Simulation summary

| Compound | Symmetry | System | Method | Remark | Result |
|---|---|---|---|---|---|
| SrAuP | I-4m2, #119 | neutral P on the Au site, 30-atom cell | DFT (PBEsol) | - | density of states within about 0.4 eV of the Fermi level 0.283 states/eV per atom |
| YScPd4Cu2 | Cmmm, #65 | - | DFT (PBEsol) | - | density of states within about 0.4 eV of the Fermi level 0.322 states/eV per atom; energy of mixing from ScPd2Cu and YPd2Cu in the I4/mmm structure 8.627 meV/atom |
| MoSi3C4 | Fmm2, #42 | - | DFT (PBEsol) | - | density of states within about 0.4 eV of the Fermi level 0.393 states/eV per atom; spin polarisation near the Fermi level 16.18 %; largest spin moment on one atom 1.060 μB |
| IrCuAl6 | P4/mmm, #123 | neutral Ir monovacancy, 32-atom cell | HISS | - | density of states within about 0.4 eV of the Fermi level 0.283 states/eV per atom |
| Mn5Si3-type Zr5Si3 | - | Zn dopant on a Si site, 1 in 12 | DFT-LDA | - | density of states within about 0.4 eV of the Fermi level 0.571 states/eV per atom |
| Mn3Ni | Fmmm | Co substituting for Ni, 1 in 8 | HSE12s | - | density of states within about 0.4 eV of the Fermi level 0.222 states/eV per atom; spin polarisation near the Fermi level -15.46 %; net spin moment of the cell 73.72 μB; largest spin moment on one atom 3.877 μB |
| La9AlSn2 | P4/mmm, #123 | Pb dopant on a Sn site, 1 in 4 | vdW-DF3-opt1 | - | density of states within about 0.4 eV of the Fermi level 1.252 states/eV per atom |
| SrHgSn | Cmc21 | - | HSE06 hybrid DFT | - | density of states within about 0.4 eV of the Fermi level 0.113 states/eV per atom |
| Y3WO7 | C2221, #20 | S dopant on an O site (site 2 of 5), 1 in 28 | r2SCAN meta-GGA | - | density of states within about 0.4 eV of the Fermi level 0.035 states/eV per atom |
| Mn2AuN | R-3m, #166 | neutral Au monovacancy, 28-atom cell | r2SCAN meta-GGA | - | density of states within about 0.4 eV of the Fermi level 0.529 states/eV per atom; spin polarisation near the Fermi level 12.64 %; net spin moment of the cell 52.9 μB; largest spin moment on one atom 3.709 μB |
| Sc4AgCu2Al | R-3m, #166 | neutral Sc monovacancy (8-fold site), 32-atom cell | r2SCAN+SOC | - | density of states within about 0.4 eV of the Fermi level 0.703 states/eV per atom |
| Y6GaTe5 | C2/m, #12 | - | r2SCAN+D3(BJ)-ATM | - | density of states within about 0.4 eV of the Fermi level 0.420 states/eV per atom |
| tau-MnAl | P4/mmm | Nb substituting for Al, 25% Nb | r2SCAN meta-GGA | - | density of states within about 0.4 eV of the Fermi level 0.513 states/eV per atom; spin polarisation near the Fermi level -9.38 %; net spin moment of the cell 11.99 μB; largest spin moment on one atom 3.446 μB |
| BaCu | R-3m | Y substituting for Ba, 1 in 14 | HSE06 hybrid DFT | doubtful: the cell isn't fully relaxed | density of states within about 0.4 eV of the Fermi level 0.657 states/eV per atom |
| Hf3Ru2Ir | P4/mmm, #123 | neutral Ru on the Ir site, 24-atom cell | HSE06 hybrid DFT | - | density of states within about 0.4 eV of the Fermi level 0.344 states/eV per atom |
| Ti2Fe3Ge2 | R3m | Pt substituting for Fe (site 2 of 3), 1 in 12 | r2SCAN+rVV10 | doubtful | density of states within about 0.4 eV of the Fermi level 0.547 states/eV per atom; spin polarisation near the Fermi level -35.09 %; net spin moment of the cell 5.721 μB; largest spin moment on one atom 2.026 μB |
| IrAlO4 | I41md, #109 | neutral N interstitial defect, 48-atom cell | DFT (PBEsol) | - | density of states within about 0.4 eV of the Fermi level 0.345 states/eV per atom |
| Th3Pt4 | R-3 | neutral Pt vacancy (site 2 of 3), 28-atom cell | DFT (PBEsol) | - | density of states within about 0.4 eV of the Fermi level 0.666 states/eV per atom |
| Y2RhSi2 | C2/m, #12 | Pt dopant on a Rh site, 1 in 6 | HSE06 hybrid DFT | - | density of states within about 0.4 eV of the Fermi level 0.422 states/eV per atom |
| TiNbCo5Al | P4/mmm, #123 | neutral Nb monovacancy, 32-atom cell | SOGGA11 | - | density of states within about 0.4 eV of the Fermi level 0.897 states/eV per atom; spin polarisation near the Fermi level -40.42 %; net spin moment of the cell 7.866 μB; largest spin moment on one atom 1.098 μB |
| FeRh4AuGa2 | P4/mmm | neutral Au vacancy, 32-atom cell | r2SCAN meta-GGA | doubtful: it relaxed to a cell whose proportions differ from the given one's by over 8% | density of states within about 0.4 eV of the Fermi level 0.468 states/eV per atom; spin polarisation near the Fermi level -26.76 %; net spin moment of the cell 20.81 μB; largest spin moment on one atom 3.461 μB |
| Ir2CuAl4 | R-3m, #166 | - | HSE12 | - | density of states within about 0.4 eV of the Fermi level 0.188 states/eV per atom |
| Hf3Zn3N | Fd-3m, #227 | S dopant on a N site, 1 in 4 | DFT (PBEsol) | - | density of states within about 0.4 eV of the Fermi level 0.561 states/eV per atom |
| Hf3N | P6322, #182 | - | HSE12 | - | density of states within about 0.4 eV of the Fermi level 0.221 states/eV per atom |
| TaMo3S7Se | P3m1, #156 | Br dopant on a S site (site 3 of 7), 1 in 28 | r2SCAN+D3(BJ) | - | density of states within about 0.4 eV of the Fermi level 0.119 states/eV per atom |
| Ti3InAl2 | P4/mmm, #123 | Nb dopant on a Ti site (next to 8 Al and 4 Ti), 1 in 12 | DFT (PBEsol) | - | density of states within about 0.4 eV of the Fermi level 0.822 states/eV per atom |
| In5AlN2As4 | P3m1 | - | DFT-LDA | - | density of states within about 0.4 eV of the Fermi level 0.097 states/eV per atom |
| YZnIn6 | P4/mmm, #123 | - | r2SCAN meta-GGA | - | density of states within about 0.4 eV of the Fermi level 0.458 states/eV per atom |
| D022 VAl3 | - | Zn dopant on an Al site (site 2 of 2), 1 in 27 | r2SCAN+SOC | - | density of states within about 0.4 eV of the Fermi level 0.298 states/eV per atom |
| NbTe5 | Cmcm, #63 | - | SCAN+rVV10 | - | density of states within about 0.4 eV of the Fermi level 0.458 states/eV per atom |
| V3Pd2 | I4/mmm, #139 | - | DFT (PBEsol) | - | density of states within about 0.4 eV of the Fermi level 0.893 states/eV per atom |
| Zr3Pt2AuAl3 | P31m, #157 | neutral Au on the Al site, 54-atom cell | MGGAC | - | density of states within about 0.4 eV of the Fermi level 0.513 states/eV per atom |